| Formula | Space group | Theory | Result |
|---|---|---|---|
| tetragonal Zn$_2$PdCo | P4/mmm | DFT-r2SCAN | cell volume per atom 13.1 Å^3/atom |
| tetragonal Ga$_3$In$_4$MgSr$_2$ | P$\bar{4}$m2 | DFT-r2SCAN | ⟨q$_{Bader}$⟩(Sr) 1.39 e; ⟨q$_{Bader}$⟩(Mg) 1.41 e; ⟨q$_{Bader}$⟩(In) -0.63 e; ⟨q$_{Bader}$⟩(Ga) -0.55 e |
| tetragonal PdFr$_2$F$_5$ | P4/mmm | DFT-r2SCAN | calculated band-gap energy 1.21 eV |
| tetragonal MnSr$_4$As$_4$ | P4$_2$/nmc | r2SCAN+rVV10 | volume scaling exponent of the magnetic moment 0.66; K 46.3 GPa |